lanthanum aluminum germanide (I4_1md, no. 109), biaxial ε_∥ = +3.6%, (001) plane by PBEsol -> strain normal to the (001) plane -2.085 %
Zn2SSe (P-4m2, no. 115), biaxial ε_∥ = -3%, (001) plane by PBEsol -> strain normal to the (001) plane 3.554 %
ScInN2 (P-4m2, no. 115), biaxial ε_∥ = -1%, (001) plane by PBEsol -> strain normal to the (001) plane 1.448 %
rutile tin(IV) oxide (P4_2/mnm, no. 136), biaxial ε_∥ = +4.5%, (001) plane by PBEsol -> strain normal to the (001) plane -2.640 %
iridium(IV) oxide (P4_2/mnm, no. 136), biaxial ε_∥ = +1.2%, (001) plane by PBEsol -> strain normal to the (001) plane -0.786 %
BaCu2Se2 (I4/mmm, no. 139), biaxial ε_∥ = -0.5%, (001) plane by r²SCAN -> strain normal to the (001) plane 0.445 %
NbSiAs (P4/nmm, no. 129), biaxial ε_∥ = +2%, (001) plane by PBEsol -> strain normal to the (001) plane -1.053 %
Sc2InN3 (I4/mmm), +1.5% biaxial strain in the (001) plane by PBEsol -> strain normal to the (001) plane -1.054 %